* Hg<sub>2</sub>SiS<sub>4</sub> (I-42m): SevenNet-0+D3(BJ) (machine-learned potential) elastic constant C44 19.90 GPa, Poisson's ratio (Hill average) 0.334, longitudinal speed of sound in a polycrystal 2.900 km/s, transverse speed of sound in a polycrystal 1.449 km/s, elastic Debye temperature 167.8 K
* InPdPtY (F-43m): HSE06 elastic constant C44 38.66 GPa, Poisson's ratio (Hill average) 0.378, longitudinal speed of sound in a polycrystal 3.869 km/s, transverse speed of sound in a polycrystal 1.715 km/s, elastic Debye temperature 214.9 K
* Nb<sub>2</sub>LiNaS<sub>4</sub> (P-3m1): PET-OMAD-S (machine-learned potential) elastic constant C44 43.91 GPa, Poisson's ratio (Hill average) 0.238, longitudinal speed of sound in a polycrystal 5.782 km/s, transverse speed of sound in a polycrystal 3.389 km/s, elastic Debye temperature 439.9 K
* WNbHfC<sub>2</sub> (R3m): SevenNet-0 (machine-learned potential) elastic constant C44 95.24 GPa, Poisson's ratio (Hill average) 0.368, longitudinal speed of sound in a polycrystal 5.783 km/s, transverse speed of sound in a polycrystal 2.640 km/s, elastic Debye temperature 373.2 K
* Hg<sub>2</sub>Mg<sub>2</sub>SeTe<sub>3</sub> (P-4m2): PET-OMat-S (machine-learned potential) elastic constant C44 15.35 GPa, Poisson's ratio (Hill average) 0.357, longitudinal speed of sound in a polycrystal 3.005 km/s, transverse speed of sound in a polycrystal 1.418 km/s, elastic Debye temperature 146.5 K
* AlGa<sub>2</sub>InO<sub>6</sub> (R-3): MACE-MPA-0 (machine-learned potential) elastic constant C44 57.33 GPa, Poisson's ratio (Hill average) 0.279, longitudinal speed of sound in a polycrystal 6.821 km/s, transverse speed of sound in a polycrystal 3.775 km/s, elastic Debye temperature 566.3 K
* Zn<sub>2</sub>VNb<sub>3</sub>C<sub>2</sub> (P3m1): SevenNet-0 (machine-learned potential) elastic constant C44 53.16 GPa, Poisson's ratio (Hill average) 0.350, longitudinal speed of sound in a polycrystal 5.549 km/s, transverse speed of sound in a polycrystal 2.665 km/s, elastic Debye temperature 368.4 K
* Ti<sub>2</sub>WHfC<sub>4</sub> (R3m): PET-OMAD-S (machine-learned potential) elastic constant C44 196.3 GPa, Poisson's ratio (Hill average) 0.232, longitudinal speed of sound in a polycrystal 7.022 km/s, transverse speed of sound in a polycrystal 4.146 km/s, elastic Debye temperature 624.2 K
* AlBaLiSb<sub>2</sub> (I-4m2): PET-OMat-S (machine-learned potential) elastic constant C44 13.40 GPa, Poisson's ratio (Hill average) 0.291, longitudinal speed of sound in a polycrystal 3.485 km/s, transverse speed of sound in a polycrystal 1.891 km/s, elastic Debye temperature 205.6 K
* Ca<sub>4</sub>AsSe<sub>2</sub>Cl (I4/mmm): PBEsol elastic constant C44 24.12 GPa, Poisson's ratio (Hill average) 0.226, longitudinal speed of sound in a polycrystal 4.970 km/s, transverse speed of sound in a polycrystal 2.959 km/s, elastic Debye temperature 332.8 K
* Al<sub>5</sub>IrLa (P4/mmm): PET-OMAD-S (machine-learned potential) elastic constant C44 63.53 GPa, Poisson's ratio (Hill average) 0.232, longitudinal speed of sound in a polycrystal 5.530 km/s, transverse speed of sound in a polycrystal 3.265 km/s, elastic Debye temperature 404.4 K
* PtNbTi<sub>2</sub> (Fm-3m): PBEsol elastic constant C44 65.06 GPa, Drude plasma energy (mean over directions) 4.484 eV, resistivity times mean free path, ρλ (mean over directions) 9.917 10⁻¹⁶ Ω m², Poisson's ratio (Hill average) 0.324, longitudinal speed of sound in a polycrystal 5.283 km/s, transverse speed of sound in a polycrystal 2.694 km/s
* SrNiLiGa (R3m): MACE-MPA-0 (machine-learned potential) elastic constant C44 11.95 GPa, Poisson's ratio (Hill average) 0.298, longitudinal speed of sound in a polycrystal 3.844 km/s, transverse speed of sound in a polycrystal 2.061 km/s, elastic Debye temperature 246.4 K
* AlCo3Ge2 (P6/mmm): MACE-MPA-0 (machine-learned potential) elastic constant C44 77.14 GPa, Poisson's ratio (Hill average) 0.273, longitudinal speed of sound in a polycrystal 6.314 km/s, transverse speed of sound in a polycrystal 3.527 km/s, elastic Debye temperature 487.1 K
* AuTi<sub>2</sub> (I4/mmm): EAM (force field) (remark: doubtful: it relaxed to a cell whose proportions differ from the given one's by over 8%) elastic constant C44 43.22 GPa, Poisson's ratio (Hill average) 0.387, longitudinal speed of sound in a polycrystal 4.022 km/s, transverse speed of sound in a polycrystal 1.730 km/s, elastic Debye temperature 222.0 K
* scheelite-type CaMoO4 (I41/a): PET-OMAD-S (machine-learned potential) elastic constant C44 32.68 GPa, Poisson's ratio (Hill average) 0.311, longitudinal speed of sound in a polycrystal 5.434 km/s, transverse speed of sound in a polycrystal 2.847 km/s, elastic Debye temperature 405.7 K; vs lab value: C44 = 36.9 GPa (single crystal, 293 K), Poisson's ratio = 0.291 (293 K, Hill average from single-crystal elastic constants), longitudinal speed of sound = 5.601 km/s (tetragonal, single crystal, 298 K, Hill average of single-crystal constants, adiabatic, ultrasonic pulse), transverse speed of sound = 3.066 km/s (tetragonal, single crystal, 298 K, Hill average of single-crystal constants, adiabatic, ultrasonic pulse), Debye temperature = 432.8 K (298 K, from elastic constants, Hill average from single-crystal elastic constants, ultrasonic pulse)